| compound | space group | method | remark | result |
|---|---|---|---|---|
| Cs2CdHgCl6 | Fm-3m | PBEsol | - | cell volume per atom 28.8 Å³/atom |
| rock-salt AlAs | Fm-3m | r2SCAN | - | electronic DOS in a window of about ±0.4 eV centered on the Fermi energy 0.315 states/eV per atom |
| LiCuIn2F8 | C2/m | PET-MAD-S 1.6 (machine-learned potential) | doubtful | cell volume per atom 12.9 Å³/atom |
| Hf3TiSi2C6 | P31m | PET-OMAD-S (machine-learned potential) | - | incompressibility 165 GPa |